compound, case, method, remark, result
non-crystalline InGaZnO4, "O atom (bonded to 2 Ga and 1 Zn; 3.92 Å from the defect) at interstitial H (charge -1; as a hydroxyl; nearest metals Zn at 2.3 Å, Zn at 2.5 Å, Zn at 2.6 Å, In at 2.7 Å and Ga at 3.3 Å)", DFT-r2SCAN, "not checked against measurements; a learned potential made the glass; it may ionize in a larger cell; metals trap two of the electrons, and in HSE06 such forms are almost never as stable as charge +1; without the cell's charged background, about 0.2 eV higher per unit of positive charge; with the core hole its sign may differ", "initial-state chemical shift of the O 1s binding energy from its mean in the defect-free film 0.55 eV; initial-state contribution to the O 1s binding energy shift, referenced to the same atom with no defect present 0.51 eV"
amorphous indium gallium zinc oxide with an atomic ratio of In:Ga:Zn = 2:1:2, "O atom (neighbours Ga at 1.84 Å (which has 4 O), Zn at 2.09 Å (4 O), In at 2.23 Å (6 O), In at 2.30 Å (6 O)), pristine structure from quench run 4", DFT-r2SCAN, not checked against measurements; a learned potential made the glass, initial-state chemical shift of the O 1s binding energy from its mean in the defect-free film 0.07 eV